Mg3HgO4 (space group P4/mmm) by PBEsol -> enthalpy of formation -2.03 eV per atom
WB2 (space group R-3m) by WC -> enthalpy of formation -0.37 eV per atom
rhombohedral ordered Hg<sub>0.2</sub>Zn<sub>0.8</sub>Se<sub>0.2</sub>Te<sub>0.8</sub> (space group R3m, No. 160) by PBEsol -> enthalpy of formation -0.37 eV per atom
monoclinic Li<sub>3</sub>H<sub>3</sub>As<sub>2</sub> (space group Pm, No. 6) by PET-OMat-S (machine-learned potential) -> enthalpy of formation -0.28 eV per atom
W2IrCo (space group P4/mmm) by PBEsol -> enthalpy of formation -0.12 eV per atom
monoclinic YAlHfN<sub>2</sub> (space group C2/m, No. 12) by r2SCAN (remark: doubtful: it includes the strain energy of another functional's geometry) -> enthalpy of formation -1.33 eV per atom
tetragonal Zr<sub>2</sub>Ag<sub>3</sub> (space group I4/mmm, No. 139) by GAM -> enthalpy of formation 0.17 eV per atom
orthorhombic ordered Sn<sub>0.2</sub>Si<sub>0.8</sub>C (space group Imm2, No. 44) by r2SCAN -> enthalpy of formation -0.08 eV per atom
triclinic ordered Ga<sub>2</sub>Te<sub>2.5</sub>Se<sub>0.5</sub> (space group P1, No. 1) by PBEsol -> enthalpy of formation -0.32 eV per atom
monoclinic LaGaSe<sub>2</sub> (space group Pm, No. 6) by r2SCAN -> enthalpy of formation -1.61 eV per atom
rhombohedral In<sub>2</sub>SbAlAs<sub>4</sub> (space group R3m, No. 160) by r²SCAN+D3(BJ)-ATM (remark: doubtful: it includes the strain energy of another functional's geometry) -> enthalpy of formation -0.15 eV per atom
rhombohedral BaSrAsBr (space group R3m, No. 160) by r2SCAN -> enthalpy of formation -1.88 eV per atom
trigonal AgIrS<sub>2</sub> (space group P-3m1, No. 164) by PET-OMAD-S (machine-learned potential) -> enthalpy of formation -0.21 eV per atom
trigonal ZrMoC (space group P31m, No. 157) by SCAN (remark: doubtful: it includes the strain energy of another functional's geometry) -> enthalpy of formation -0.46 eV per atom
orthorhombic Ta<sub>2</sub>SnVS<sub>8</sub> (space group Pmm2, No. 25) by r²SCAN+D3(BJ) -> enthalpy of formation -0.91 eV per atom
monoclinic Cs<sub>2</sub>LiAg<sub>3</sub>F<sub>6</sub> (space group C2, No. 5) by LDA -> enthalpy of formation -2.16 eV per atom
tetragonal FeCo<sub>4</sub>Ge<sub>3</sub> (space group P4/mmm, No. 123) by PBEsol -> enthalpy of formation -0.10 eV per atom
trigonal W<sub>3</sub>SnS<sub>7</sub>Se (space group P3m1, No. 156) by LDA -> enthalpy of formation -0.69 eV per atom
tetragonal Cs<sub>2</sub>NbO<sub>3</sub>F (space group I4mm, No. 107) by PBEsol -> enthalpy of formation -2.57 eV per atom
hexagonal Zr<sub>3</sub>AuAl<sub>3</sub>Si<sub>2</sub> (space group P-62m, No. 189) by HSE06 -> enthalpy of formation -0.68 eV per atom
triclinic ordered In<sub>0.5</sub>Ga<sub>0.25</sub>Al<sub>0.25</sub>Sb<sub>0.5</sub>P<sub>0.5</sub> (space group P1, No. 1) by r2SCAN -> enthalpy of formation -0.34 eV per atom
trigonal ordered TlAlSe<sub>0.5</sub>Te<sub>1.5</sub> (space group P3m1, No. 156) by r²SCAN+rVV10 -> enthalpy of formation -0.31 eV per atom
triclinic Cu<sub>2</sub>TlAlSe<sub>3</sub>S (space group P1, No. 1) by rev-vdW-DF2 (remark: doubtful: it includes the strain energy of another functional's geometry) -> enthalpy of formation -0.45 eV per atom
Li2MgI4 (space group Cmmm) by PET-OMAD-S+D3(BJ) (machine-learned potential) -> enthalpy of formation -1.48 eV per atom